- hexagonal cobalt (Co) (space group P6₃/mmc), cleavage through a sheet of Ga on Co sites in the (0001) plane, 4.78 Ga per nm² or 1 per 4 primitive cells of the plane, neutral cell, cut between atomic planes 1.98 Å apart: r2SCAN+rVV10 on rescaled PBEsol geometries (remark: the same calculation in PBEsol missed its lab check) change in relaxed cleavage energy per gallium atom (energy of segregation from the crystal to the cleaved surface, negative means embrittlement) -0.99 eV, relative change in relaxed W_sep vs. the pure crystal -14.7 %
- 3C-SiC (space group F-43m), Rh on C's site, charge +1: PBEsol (remark: from a small supercell, whose images affect the defect strongly) Rh–Si interatomic distance (4 closest Si neighbours) 2.18 Å, stretching force constant between rhodium and each of its 4 nearest silicon atoms 16.7 eV/Å²
- pristine amorphous InGaZnO₄, reaction H2S → SH* + H* (dissociative adsorption), 1.16 nm² cell: HSE06-D3(BJ)//r2SCAN+rVV10 (remark: one patch of a glass that a learned potential made) computed electronic gap of the thin slab model with its surface states prior to the reaction step 2.99 eV, energy of the slab's highest occupied state with respect to vacuum prior to reaction -8.02 eV, E_LUMO − E_vac of the slab before reaction -5.03 eV, computed final-state thin-slab band gap (products adsorbed, surface states included) 2.95 eV
- orthorhombic nickel monosilicide (NiSi) (space group Pnma), free-standing 0.42 nm diameter [100] nanowire, 6 atoms per repeat, as Ni3Si3: r2SCAN (remark: not checked against measurements; partly reconstructed from the ideal cut) formation energy per atom relative to the parent bulk crystal at 0 K 1.552 eV atom⁻¹, effective surface energy γ_eff at 0 K (excess energy per nominal area) 2.20 J/m²